DFT results

H₂O₂* → 2 OH* on Cp-precovered Mo(110) (2.3 Cp/nm²), 1.75 nm² cell
functional: harmonic transition-state theory on rev-vdW-DF2
remark: this method missed its lab check on clean surfaces' barriers; no saddle, as the path falls straight to the products; may be too fast, as any rise to the separated fragments isn't counted; a reactant or product has no intact minimum
log10 of the backward rate constant in s⁻¹ (300 °C, per site at unit coverages): -30.5

HCOOH* decomposition into HCO* and OH* on the Ru(0001) surface carrying 2.5 acac groups per nm², 1.59 nm² cell, acac: acetylacetonate
functional: harmonic transition-state theory on rev-vdW-DF2
remark: this method missed its lab check on clean surfaces' barriers; an adsorbed state may be short-lived
log10 of the backward rate constant in s⁻¹ (300 °C, per site at unit coverages): 4.0

elementary step *O₃ → *O₂ + *O on Rh(211) in the presence of 1.7 adsorbed MeCp per nm², 1.78 nm² cell
functional: harmonic transition-state theory on rev-vdW-DF2
remark: this method missed its lab check on clean surfaces' barriers; the layer rearranges into a lower form than its reference; it may split as it lands; the layer has a lower arrangement that the search missed; no saddle was found on the path
log10 of the backward rate constant in s⁻¹ (300 °C, per site at unit coverages): -10.2

CH₃CH₂I(ads) → CH₂CH₂I(ads) + H(ads) on acetylacetonate-covered Ir(111) (3.1 ligands/nm²), 1.61 nm² cell, acac: acetylacetonate
functional: harmonic transition-state theory on rev-vdW-DF2
remark: this method missed its lab check on clean surfaces' barriers; the layer rearranges into a higher form than its reference, and a lower one may exist; an adsorbed state may be short-lived; the layer rearranges into a lower form than its reference; the layer has a lower arrangement that the search missed; the barrier may be too high, as the path starts above the reactants' lowest state; the search may have missed a lower arrangement of the layer
log10 of the backward rate constant in s⁻¹ (300 °C, per site at unit coverages): 1.3